C$_{14}$H$_{17}$NO$_5$ in P2$_1$ was studied in r²SCAN + SOC, where its SOC-induced valence-band spin splitting equals 0.00 meV and its spin-orbit-induced spin splitting in the conduction band equals 0.00 meV.
pseudocubic In$_2$CdSe$_4$ was studied in r²SCAN + SOC, where its SOC-induced valence-band spin splitting equals 0.00 meV, its spin-splitting parameter α of the valence band equals 0.06 eV Å and its spin-orbit-induced spin splitting in the conduction band equals 0.00 meV.
C$_4$H$_9$NO$_3$ in P2$_1$2$_1$2$_1$ was studied in r²SCAN + SOC, where its SOC-induced valence-band spin splitting equals 1 meV and its spin-orbit-induced spin splitting in the conduction band equals 0.00 meV.
Within r²SCAN + SOC, C17H20O3 in P-1 is found to have a SOC-induced valence-band spin splitting of 0.00 meV, a spin-splitting parameter α of the valence band of 0.00 eV Å, a spin-orbit-induced spin splitting in the conduction band of 0.00 meV and a SOC-induced spin-splitting parameter α (conduction band) of 0.00 eV Å.
Within r²SCAN + SOC, C$_{14}$H$_{14}$BrNO$_2$ in Cc is found to have a SOC-induced valence-band spin splitting of 0.00 meV and a spin-orbit-induced spin splitting in the conduction band of 0.00 meV.
Within r²SCAN + SOC, TlNO$_3$-II is found to have a SOC-induced valence-band spin splitting of 1 meV, a spin-orbit-induced spin splitting in the conduction band of 22 meV and a SOC-induced spin-splitting parameter α (conduction band) of 0.21 eV Å.
Within r²SCAN + SOC, K$_2$CsTeCl in Cmcm is found to have a SOC-induced valence-band spin splitting of 0.00 meV, a spin-splitting parameter α of the valence band of 0.00 eV Å, a spin-orbit-induced spin splitting in the conduction band of 0.00 meV and a SOC-induced spin-splitting parameter α (conduction band) of 0.00 eV Å.
Within r²SCAN + SOC, K2ZrI2Br4 in C2/m is found to have a SOC-induced valence-band spin splitting of 0.00 meV, a spin-splitting parameter α of the valence band of 0.00 eV Å, a spin-orbit-induced spin splitting in the conduction band of 0.00 meV and a SOC-induced spin-splitting parameter α (conduction band) of 0.00 eV Å.
Within r²SCAN + SOC, C$_{14}$H$_6$CoKN$_2$O$_8$ in I4$_1$/a is found to have a SOC-induced valence-band spin splitting of 0.00 meV, a spin-splitting parameter α of the valence band of 0.00 eV Å, a spin-orbit-induced spin splitting in the conduction band of 0.00 meV and a SOC-induced spin-splitting parameter α (conduction band) of 0.00 eV Å.
Within r²SCAN + SOC, GaPb$_2$LiCl$_6$ in R3 is found to have a SOC-induced valence-band spin splitting of 0.00 meV, a spin-orbit-induced spin splitting in the conduction band of 230 meV and a SOC-induced spin-splitting parameter α (conduction band) of 1.0 eV Å.
Within r²SCAN + SOC, LuGaTeO6 in P312 is found to have a SOC-induced valence-band spin splitting of 17 meV and a spin-orbit-induced spin splitting in the conduction band of 0.00 meV.
C8H20N10Ni in P21/c was studied in r²SCAN + SOC, where its SOC-induced valence-band spin splitting equals 0.00 meV, its spin-splitting parameter α of the valence band equals 0.00 eV Å, its spin-orbit-induced spin splitting in the conduction band equals 0.00 meV and its SOC-induced spin-splitting parameter α (conduction band) equals 0.00 eV Å.
BiTlNaRb in R3m was studied in r²SCAN + SOC, where its SOC-induced valence-band spin splitting equals 460 meV and its spin-orbit-induced spin splitting in the conduction band equals 170 meV.
Within r²SCAN + SOC, C$_4$H$_{10}$TeS$_2$Br$_4$ in P1 is found to have a SOC-induced valence-band spin splitting of 68 meV, a spin-orbit-induced spin splitting in the conduction band of 74 meV and a SOC-induced spin-splitting parameter α (conduction band) of 0.34 eV Å.
hexagonal LaBr$_3$ was studied in r²SCAN + SOC, where its SOC-induced valence-band spin splitting equals 0.00 meV, its spin-splitting parameter α of the valence band equals 0.00 eV Å, its spin-orbit-induced spin splitting in the conduction band equals 0.00 meV and its SOC-induced spin-splitting parameter α (conduction band) equals 0.00 eV Å.
Within r²SCAN + SOC, ZrCdLi$_2$Se$_4$ in P2/m is found to have a SOC-induced valence-band spin splitting of 0.00 meV, a spin-splitting parameter α of the valence band of 0.00 eV Å, a spin-orbit-induced spin splitting in the conduction band of 0.00 meV and a SOC-induced spin-splitting parameter α (conduction band) of 0.00 eV Å.
VRaKS$_4$ in P2$_1$/m was studied in r²SCAN + SOC, where its SOC-induced valence-band spin splitting equals 0.00 meV, its spin-splitting parameter α of the valence band equals 0.00 eV Å, its spin-orbit-induced spin splitting in the conduction band equals 0.00 meV and its SOC-induced spin-splitting parameter α (conduction band) equals 0.00 eV Å.
Within r²SCAN + SOC, Bi$_2$PdK$_2$ in Cmcm is found to have a SOC-induced valence-band spin splitting of 0.00 meV, a spin-splitting parameter α of the valence band of 0.00 eV Å, a spin-orbit-induced spin splitting in the conduction band of 0.00 meV and a SOC-induced spin-splitting parameter α (conduction band) of 0.00 eV Å.
Within r²SCAN + SOC, B8O in P21/m is found to have a SOC-induced valence-band spin splitting of 0.00 meV, a spin-splitting parameter α of the valence band of 0.00 eV Å, a spin-orbit-induced spin splitting in the conduction band of 0.00 meV and a SOC-induced spin-splitting parameter α (conduction band) of 0.00 eV Å.
RbH$_2$PO$_4$ in I$\bar{4}$2d was studied in r²SCAN + SOC, where its SOC-induced valence-band spin splitting equals 12 meV and its spin-orbit-induced spin splitting in the conduction band equals 0.00 meV.
CdSHCl in Pmn2$_1$ was studied in r²SCAN + SOC, where its SOC-induced valence-band spin splitting equals 0.00 meV and its spin-orbit-induced spin splitting in the conduction band equals 0.00 meV.
Within r²SCAN + SOC, CdTl$_2$Rb$_2$Br$_6$ in C2/m is found to have a SOC-induced valence-band spin splitting of 0.00 meV, a spin-splitting parameter α of the valence band of 0.00 eV Å, a spin-orbit-induced spin splitting in the conduction band of 0.00 meV and a SOC-induced spin-splitting parameter α (conduction band) of 0.00 eV Å.
Within r²SCAN + SOC, δ-PbCsI$_3$ is found to have a SOC-induced valence-band spin splitting of 0.00 meV, a spin-splitting parameter α of the valence band of 0.00 eV Å, a spin-orbit-induced spin splitting in the conduction band of 0.00 meV and a SOC-induced spin-splitting parameter α (conduction band) of 0.00 eV Å.
Within r²SCAN + SOC, C16H16N2O10Zn in P1 is found to have a SOC-induced valence-band spin splitting of 0.00 meV and a spin-orbit-induced spin splitting in the conduction band of 0.00 meV.
GaIBr in P1 was studied in r²SCAN + SOC, where its SOC-induced valence-band spin splitting equals 41 meV, its spin-splitting parameter α of the valence band equals 0.22 eV Å and its spin-orbit-induced spin splitting in the conduction band equals 45 meV.
Al$_3$GaLi$_4$O$_8$ in R$\bar{3}$m was studied in r²SCAN + SOC, where its SOC-induced valence-band spin splitting equals 0.00 meV, its spin-splitting parameter α of the valence band equals 0.00 eV Å, its spin-orbit-induced spin splitting in the conduction band equals 0.00 meV and its SOC-induced spin-splitting parameter α (conduction band) equals 0.00 eV Å.
Within r²SCAN + SOC, AgPSe$_4$ in P$\bar{1}$ is found to have a SOC-induced valence-band spin splitting of 0.00 meV, a spin-splitting parameter α of the valence band of 0.00 eV Å, a spin-orbit-induced spin splitting in the conduction band of 0.00 meV and a SOC-induced spin-splitting parameter α (conduction band) of 0.00 eV Å.
ZnNa$_6$Si$_2$ in C2/m was studied in r²SCAN + SOC, where its SOC-induced valence-band spin splitting equals 0.00 meV, its spin-splitting parameter α of the valence band equals 0.00 eV Å, its spin-orbit-induced spin splitting in the conduction band equals 0.00 meV and its SOC-induced spin-splitting parameter α (conduction band) equals 0.00 eV Å.
CuBi$_5$S$_8$ in F$\bar{4}$3m was studied in r²SCAN + SOC, where its SOC-induced valence-band spin splitting equals 8 meV, its spin-orbit-induced spin splitting in the conduction band equals 300 meV and its SOC-induced spin-splitting parameter α (conduction band) equals 1.7 eV Å.
Na3Sr2NbSe6 in C2/m was studied in r²SCAN + SOC, where its SOC-induced valence-band spin splitting equals 0.00 meV, its spin-splitting parameter α of the valence band equals 0.00 eV Å, its spin-orbit-induced spin splitting in the conduction band equals 0.00 meV and its SOC-induced spin-splitting parameter α (conduction band) equals 0.00 eV Å.
Within r²SCAN + SOC, trigonal Na$_4$UO$_{11}$C$_3$ is found to have a SOC-induced valence-band spin splitting of 0.00 meV, a spin-splitting parameter α of the valence band of 0.00 eV Å, a spin-orbit-induced spin splitting in the conduction band of 0.00 meV and a SOC-induced spin-splitting parameter α (conduction band) of 0.00 eV Å.
Within r²SCAN + SOC, C$_4$H$_7$NO$_6$P$_2$S$_2$ in P$\bar{1}$ is found to have a SOC-induced valence-band spin splitting of 0.00 meV, a spin-splitting parameter α of the valence band of 0.00 eV Å, a spin-orbit-induced spin splitting in the conduction band of 0.00 meV and a SOC-induced spin-splitting parameter α (conduction band) of 0.00 eV Å.